Calculated properties

At the r2SCAN level, hexagonal Gd2O2S (P-3m1) shows a density of 7.32 g/cm3, an E_hull (compound itself excluded from the hull) of -118 meV per atom and a cohesive energy of the solid of 6.75 eV/atom. Experimentally, it has a density of 7.34 g/cm³.

At the r2SCAN+rVV10 level, Na2Cd3Cl8 (R-3m) shows a density of 3.37 g/cm3, an E_hull (compound itself excluded from the hull) of 9 meV per atom and a cohesive energy of the solid of 2.93 eV/atom.

At the r2SCAN+rVV10 level, ordered In0.5Al0.5Te (I4/mcm) shows a density of 5.44 g/cm3, an E_hull (compound itself excluded from the hull) of -10 meV per atom and a cohesive energy of the solid of 3.30 eV/atom.

At the r2SCAN level, BaSc17B36 (R-3m) (no spin) shows a density of 3.83 g/cm3, a cohesive energy of the solid of 6.19 eV/atom and a total density of states (TDOS) at EF of 0.341 per eV per atom.

At the r2SCAN+rVV10 level, Y7CuI12 (R-3) shows a density of 5.17 g/cm3, an E_hull (compound itself excluded from the hull) of -1 meV per atom, a cohesive energy of the solid of 3.97 eV/atom and a total density of states (TDOS) at EF of 0.37 per eV per atom.

According to r2SCAN, Ti4N (Pm-3m) has a density of 4.75 g/cm3, an E_hull (compound itself excluded from the hull) of 58 meV per atom, a cohesive energy of the solid of 5.52 eV/atom and a total density of states (TDOS) at EF of 0.64 per eV per atom.

According to r2SCAN+rVV10, Ag24PdP7Te32 (P1) has a density of 6.33 g/cm3, an E_hull (compound itself excluded from the hull) of 103 meV per atom, a cohesive energy of the solid of 2.87 eV/atom and a total density of states (TDOS) at EF of 0.21 per eV per atom.

At the r2SCAN level, PrNi2GeP (P4/nmm) shows a density of 7.48 g/cm3, an E_hull (compound itself excluded from the hull) of 66 meV per atom and a total density of states (TDOS) at EF of 0.55 per eV per atom.

According to r2SCAN, Ga8SbAs7 (F-43m) has a density of 5.32 g/cm3, an E_hull (compound itself excluded from the hull) of 18 meV per atom and a cohesive energy of the solid of 3.24 eV/atom.

At the r2SCAN level, wolframite-type nickel molybdate shows a density of 5.77 g/cm3 and a cohesive energy of the solid of 5.45 eV/atom.

According to r2SCAN, LaFeRhSi2 (I-4m2) has a density of 6.81 g/cm3, an E_hull (compound itself excluded from the hull) of 42 meV per atom, a cohesive energy of the solid of 5.46 eV/atom and a total density of states (TDOS) at EF of 0.58 per eV per atom.

According to r2SCAN, Ba3SrSb2O9 (P6_3/m) has a density of 5.97 g/cm3, an E_hull (compound itself excluded from the hull) of -39 meV per atom and a cohesive energy of the solid of 5.11 eV/atom.

At the r2SCAN level, Ba2InSbO6 (Fm-3m) shows a density of 7.08 g/cm3, an E_hull (compound itself excluded from the hull) of -73 meV per atom and a cohesive energy of the solid of 5.02 eV/atom. As measured, Ba2InSbO6 (tetragonal) has a density of 7.33 g/cm³.

At the r2SCAN level, ZrB6 (Pm-3m) shows a density of 3.86 g/cm3 and a cohesive energy of the solid of 6.19 eV/atom.

According to r2SCAN, MnIr5 (C2/m) has a density of 20.03 g/cm3, an E_hull (compound itself excluded from the hull) of 31 meV per atom, a cohesive energy of the solid of 6.62 eV/atom and a total density of states (TDOS) at EF of 0.86 per eV per atom.

According to r2SCAN, MgIn2Te4 (I-4) has a density of 5.01 g/cm3, an E_hull (compound itself excluded from the hull) of -11 meV per atom and a cohesive energy of the solid of 2.87 eV/atom. Experiment gives MgIn2Te4 (β-Cu2HgI4 type, I-42m) a density of 5.39 g/cm³.